Calculated properties

## tetragonal O6RuSr2Ti in No. 123
r2SCAN results
mean Ru spin moment together with the spin it induces in its surroundings: 1.99 Bohr magnetons

## tetragonal BaGd2O5Pt in No. 127
r2SCAN results
mean Gd spin moment together with the spin it induces in its surroundings: 7 Bohr magnetons